DFT results

At the PBE level, a neutral vacancy on the manganese sublattice (V_Mn) in Cu3Au-type MnZn3 (32-atom cell) (remark: not the ground state) shows a mean radial displacement of the defect's first coordination shell (positive outward) of -0.029 Å and a maximum host-atom displacement Δr_max of 0.029 Å.
At the PBEsol level, a neutral vacancy on the nitrogen sublattice (V_N) (site 5 of 5) in C3N5Zr8 [No. 1] (32-atom cell) shows a mean radial displacement of the defect's first coordination shell (positive outward) of 0.073 Å and a maximum host-atom displacement Δr_max of 0.105 Å.
At the PBEsol level, a neutral vacancy on the silicon sublattice (V_Si) (site 2 of 3) in CGe2Si5 [No. 25] (32-atom cell) shows a mean radial displacement of the defect's first coordination shell (positive outward) of -0.299 Å and a maximum host-atom displacement Δr_max of 0.550 Å.
At the LDA level, a neutral vacancy on the indium sublattice (V_In) in InN4Sc3 [No. 221] (32-atom cell) shows a mean radial displacement of the defect's first coordination shell (positive outward) of 0.066 Å and a maximum host-atom displacement Δr_max of 0.066 Å.
According to PBE, a neutral vacancy on the aluminum sublattice (V_Al) in Al2GeNa2Si [No. 99] (24-atom cell) has a mean radial displacement of the defect's first coordination shell (positive outward) of -0.027 Å and a maximum host-atom displacement Δr_max of 0.080 Å.
According to PBEsol, a neutral Ti-on-Ge antisite in TiPtGe [I-4m2] (under +0.8% of biaxial strain in the (001) plane (on the ordered crystal's own axes), 24-atom cell) has a mean radial displacement of the defect's first coordination shell (positive outward) of -0.075 Å and a maximum host-atom displacement Δr_max of 0.075 Å.
At the PBEsol level, a neutral vacancy on the aluminum sublattice (V_Al) (11-fold site) in Al3Pd2 [No. 12] (under -1.5% of biaxial strain in the (11-20) plane, 30-atom cell) shows a mean radial displacement of the defect's first coordination shell (positive outward) of -0.033 Å and a maximum host-atom displacement Δr_max of 0.131 Å.
According to PBEsol, a neutral vacancy on the tin sublattice (V_Sn) (next to 4 Si) in Ge3Si4Sn3 [No. 8] (30-atom cell) has a mean radial displacement of the defect's first coordination shell (positive outward) of -0.788 Å and a maximum host-atom displacement Δr_max of 2.526 Å.
At the PBEsol level, a neutral Al vacancy (next to 6 Al, 2 Ni and 4 W) in W2NiAl5 [P4/mmm] (32-atom cell) shows a mean radial displacement of the defect's first coordination shell (positive outward) of -0.057 Å and a maximum host-atom displacement Δr_max of 0.136 Å.
At the PBEsol level, a neutral vacancy on the carbon sublattice (V_C) in CMoNNb [No. 156] (36-atom cell) shows a mean radial displacement of the defect's first coordination shell (positive outward) of 0.015 Å and a maximum host-atom displacement Δr_max of 0.093 Å.
At the r²SCAN level, a neutral Pt vacancy (10-fold site) in NbPt2Si3 [Pmc21] (24-atom cell) shows a mean radial displacement of the defect's first coordination shell (positive outward) of -0.050 Å and a maximum host-atom displacement Δr_max of 0.218 Å.
According to PBEsol, neutral antisite aluminum on the nickel sublattice (Al_Ni) in B2 nickel monoaluminide (32-atom cell) has a mean radial displacement of the defect's first coordination shell (positive outward) of 0.101 Å and a maximum host-atom displacement Δr_max of 0.101 Å.
At the PBE level, a neutral vacancy on the silicon sublattice (V_Si) (site 2 of 2) in HfO8Si2Sn [No. 119] (36-atom cell) shows a mean radial displacement of the defect's first coordination shell (positive outward) of 0.177 Å and a maximum host-atom displacement Δr_max of 0.484 Å.
According to PBE, a neutral vacancy on the titanium sublattice (V_Ti) in C2SiTi [No. 160] (28-atom cell) has a mean radial displacement of the defect's first coordination shell (positive outward) of 0.076 Å and a maximum host-atom displacement Δr_max of 0.211 Å.
At the PBE+D3(BJ) level, neutral antisite selenium on the sulfur sublattice (Se_S) (site 4 of 4) in GaInSSe [No. 156] (48-atom cell) shows a mean radial displacement of the defect's first coordination shell (positive outward) of 0.064 Å and a maximum host-atom displacement Δr_max of 0.065 Å.
According to rev-vdW-DF2, a neutral Bi vacancy in GeBi2Te4 [R-3m] (28-atom cell) has a mean radial displacement of the defect's first coordination shell (positive outward) of -0.039 Å and a maximum host-atom displacement Δr_max of 0.253 Å.
According to r²SCAN, a neutral Pt vacancy in PtNiCuAl3 [P4mm] (24-atom cell) (remark: doubtful: the result may have an error that comes from the set-up or the analysis) has a mean radial displacement of the defect's first coordination shell (positive outward) of -0.058 Å.
At the r²SCAN level, a neutral vacancy on the selenium sublattice (V_Se) (site 3 of 4) in MgSSe4Zn4 [No. 160] (30-atom cell) shows a mean radial displacement of the defect's first coordination shell (positive outward) of -0.300 Å and a maximum host-atom displacement Δr_max of 0.635 Å.
According to PBE+D3(BJ), a neutral S vacancy (site 1 of 7) in HfSn3S7Se [P3m1] (36-atom cell) has a mean radial displacement of the defect's first coordination shell (positive outward) of 0.339 Å and a maximum host-atom displacement Δr_max of 0.362 Å.
At the r²SCAN level, a neutral Bi-on-Mn antisite in KMnBi [P4/nmm] (24-atom cell) shows a mean radial displacement of the defect's first coordination shell (positive outward) of 0.291 Å and a maximum host-atom displacement Δr_max of 0.291 Å.
According to PBE, neutral antisite gallium on the indium sublattice (Ga_In) (site 2 of 4) in Al3GaIn4Se12 [No. 146] (40-atom cell) has a mean radial displacement of the defect's first coordination shell (positive outward) of -0.101 Å and a maximum host-atom displacement Δr_max of 0.128 Å.
At the r²SCAN level, a neutral Lu-on-Al antisite (12-fold site) in LuThAl6 [P-6m2] (24-atom cell) shows a mean radial displacement of the defect's first coordination shell (positive outward) of 0.030 Å and a maximum host-atom displacement Δr_max of 0.248 Å.
According to PBEsol, a neutral vacancy on the silicon sublattice (V_Si) in C2MoSi [No. 186] (32-atom cell) has a mean radial displacement of the defect's first coordination shell (positive outward) of 0.211 Å and a maximum host-atom displacement Δr_max of 0.328 Å.
According to PBE, a neutral vacancy on the magnesium sublattice (V_Mg) in Ge2MgO6Zn [No. 146] (40-atom cell) has a mean radial displacement of the defect's first coordination shell (positive outward) of 0.082 Å and a maximum host-atom displacement Δr_max of 0.188 Å.
According to PBEsol, a neutral vacancy on the silicon sublattice (V_Si) (next to 5 Si, 1 Ti and 4 Zr) in Si4TiZr [No. 13] (36-atom cell) has a mean radial displacement of the defect's first coordination shell (positive outward) of 0.000 Å and a maximum host-atom displacement Δr_max of 0.150 Å.
At the PBE level, neutral antisite beryllium on the sulfur sublattice (Be_S) (next to 3 Be and 1 Zn) in BeS2Zn [No. 156] (under -3% of biaxial strain in the (0001) plane, 36-atom cell) shows a mean radial displacement of the defect's first coordination shell (positive outward) of 0.113 Å and a maximum host-atom displacement Δr_max of 0.207 Å.
According to PBE, a neutral vacancy on the germanium sublattice (V_Ge) in GeSiTi2 [No. 47] (32-atom cell) has a mean radial displacement of the defect's first coordination shell (positive outward) of -0.042 Å and a maximum host-atom displacement Δr_max of 0.100 Å.
At the PBEsol level, a neutral Ti vacancy (8-fold site) in Ti5Ge3 [P63/mcm] (32-atom cell) shows a mean radial displacement of the defect's first coordination shell (positive outward) of -0.064 Å and a maximum host-atom displacement Δr_max of 0.094 Å.
According to PBE+D3(BJ), a neutral vacancy on the antimony sublattice (V_Sb) (next to 1 S and 5 Te) in BiSSbTe2 [No. 1] (30-atom cell) has a mean radial displacement of the defect's first coordination shell (positive outward) of -0.022 Å and a maximum host-atom displacement Δr_max of 0.514 Å.
At the PBE level, a neutral vacancy on the gallium sublattice (V_Ga) (site 1 of 3) in Al3Fe2Ga3 [No. 10] (32-atom cell) shows a mean radial displacement of the defect's first coordination shell (positive outward) of -0.027 Å and a maximum host-atom displacement Δr_max of 0.291 Å.
At the PBE level, a neutral vacancy on the tungsten sublattice (V_W) (site 3 of 4) in TiW7 [No. 10] (32-atom cell) shows a mean radial displacement of the defect's first coordination shell (positive outward) of -0.042 Å and a maximum host-atom displacement Δr_max of 0.062 Å.
According to PBEsol, a neutral Ag vacancy in AgSe [F-43m] (32-atom cell) has a mean radial displacement of the defect's first coordination shell (positive outward) of -0.607 Å and a maximum host-atom displacement Δr_max of 0.607 Å.